DFT results

PBEsol on HSE06 geometries predicts that a strontium atom occupying a hafnium lattice site complexed with an yttrium atom occupying a hafnium lattice site in polar orthorhombic hafnia (space group Pca21) (charge 0, spin 1/2, about C1 symmetry, nucleus: Y with 8 O at 2.10 to 2.53 Å, part of the defect, 4.34 Å from the atom with the most spin) (remark: a lower, rearranged state exists; the electron may be partly the host's own) has an atomic spin population (Voronoi partitioning) of 0.001 electrons.